DFT results

Task: estimate the PBEsol result for randomly placed Si atoms on Ni sites in Ni2Si in Pnma (3.1 per 100 lattice sites, or 5% of the Ni sites).
Answer: d_min(Si–Si) 2.39 Å, shortest Si–Ni distance 2.22 Å and d_min(Ni–Ni) 2.44 Å

Task: estimate the PBEsol result for a-Cu80Si20 (melt-quench model) (remark: a learned potential made the glass).
Answer: minimum Si–Si nearest-neighbour separation 2.36 Å, minimum Si–Cu interatomic distance 2.26 Å and minimum Cu–Cu nearest-neighbour separation 2.32 Å

Q: What does PBEsol give for a-Hf2Si (melt-quench model) (remark: not fully relaxed; a learned potential made the glass)?
A: The minimum Si–Si nearest-neighbour separation is 2.27 Å, the minimum Si–Hf interatomic distance is 2.50 Å and the minimum Hf–Hf nearest-neighbour separation is 2.70 Å.

Q: What does PBEsol give for random substitution of tungsten by silicon in ditungsten nitride in I4_1/amd (c = 12.0/100 per lattice site, or 18% relative to W sites only) (remark: many defects may have changed form on relaxing; not fully relaxed)?
A: The d_min(Si–Si) is 2.26 Å, the shortest Si–N distance is 1.74 Å, the shortest Si–W distance is 2.37 Å, the d_min(N–N) is 2.46 Å, the shortest N–W distance is 1.95 Å and the d_min(W–W) is 2.53 Å.

Task: estimate the PBEsol result for randomly located silicon vacancy defects (V_Si) in trimolybdenum silicide in Pm-3n (c = 6.2/100 per lattice site, or 25% relative to Si sites only).
Answer: d_min(Si–Si) 4.09 Å, shortest Si–Mo distance 2.66 Å and d_min(Mo–Mo) 2.31 Å